TlCuSbS3 (Cmcm) by r2SCAN => shortest Cu–S distance 2.26 Å, shortest Sb–S distance 2.63 Å, shortest Tl–Cu distance 3.25 Å
Rb2VCl4F2 (C2/m) by r2SCAN+U+rVV10 => shortest V–F distance 1.78 Å, shortest V–Cl distance 2.35 Å, shortest Rb–F distance 3.09 Å
NbSnBi (Fddd) by r2SCAN => NN Nb–Nb separation 2.89 Å, shortest Nb–Sn distance 2.93 Å, NN Bi–Bi separation 3.01 Å
Sc3Co2Cu (P4/mmm) by r2SCAN => shortest Sc–Co distance 2.70 Å, shortest Sc–Cu distance 2.81 Å
Rb2NaAgCl5 (Cmc21) by r2SCAN+rVV10 => shortest Ag–Cl distance 2.47 Å, shortest Na–Cl distance 2.71 Å, shortest Rb–Cl distance 3.10 Å
MgZnGa6 (P4/mmm) by r2SCAN => NN Ga–Ga separation 2.44 Å, shortest Zn–Ga distance 2.62 Å, shortest Mg–Ga distance 3.11 Å
ZrTaN3 (Pnma) by r2SCAN => shortest Ta–N distance 2.06 Å, shortest Zr–N distance 2.17 Å
RbSbS6 (P21/c) by r2SCAN+rVV10 => NN S–S separation 2.05 Å, shortest Sb–S distance 2.40 Å, shortest Rb–S distance 3.43 Å